Calculated properties

1. Zr₃GaO (Cmcm), Seᵢ defect: r2SCAN (remark: with the framework broken) binding energy of one added Se atom -2.25 eV
2. Zn₈Ge₈Sb₁₅Te (C2): HSEsol density 5.68 g/cm³, energy above competing phases 62 meV/atom
3. CrIrO₄ (Cmmm), V_O (q = 0) defect: r²SCAN with the RPA's correction energy of a vacancy of O with the RPA's correction 3.69 eV
4. Tl₂Ca₃Cl₈ (C2/m): r2SCAN volume 32.5 Å³/atom
5. AlF₃ (Pm-3m): r2SCAN net moment 0.00 μB/atom
6. Mg₅Pd (P-62m): r2SCAN energy of formation -0.23 eV/atom
7. α-cristobalite GeO₂, vanadium-for-Ge substitution: the study of a defect in HSE06 (with r²SCAN's lattice and size correction) defect's donor level by HSE06, below the conduction-band bottom 2.47 eV, defect's acceptor level by HSE06, above the valence-band top 4.78 eV, defect's deepest level by HSE06, from the nearer band edge 2.47 eV
8. MgAl₂O₄ spinel (Fd-3m): evGW0 calculated band gap 9.07 eV
9. MnNi₄Zn₃ (R-3m), (01-18) surface: r2SCAN adsorption energy of H by r2SCAN -0.80 eV, adsorption energy of S by r2SCAN -2.46 eV, adsorption energy of H less that of S by r2SCAN 1.66 eV
10. Ca₃Ni₄Ge₄N₃ (I4/mmm): r2SCAN volume 14.7 Å³/atom
11. BaAgZn (P6₃/mmc), (10-13) surface: r2SCAN work function 2.62 eV
12. ordered CuGa₀.₅Al₀.₅Se₂ (I-4): HSE06 calculated least direct gap 1.78 eV, calculated band gap with spin-orbit coupling 1.73 eV; vs experimental value: CuGa0.5Al0.5Se2 (alloy): band gap = 2.21 eV (single crystal, 10 K, from A exciton series, wavelength-modulated reflectivity)